PW91 gives TaTi (Pm-3m) a DOS within ~0.2 eV of EF of 2.059 states/eV per atom and a ⟨vF⟩ of 3.659 10⁵ m/s. DFT (PBE) gives OTeV (Cmmm) a DOS within ~0.2 eV of EF of 0.740 states/eV per atom and a spin polarization P close to the Fermi level of 75.85 %. DFT (LDA) predicts that BaGd (Pm-3m) (remark: doubtful) has a DOS within ~0.2 eV of EF of 3.436 states/eV per atom and a spin polarization P close to the Fermi level of -48.84 %. vdW-DF-cx gives AlCoCuTi (P4mm) (+1.6% biaxial strain in the (001) plane) a DOS within ~0.2 eV of EF of 0.749 states/eV per atom and a ⟨vF⟩ of 2.921 10⁵ m/s.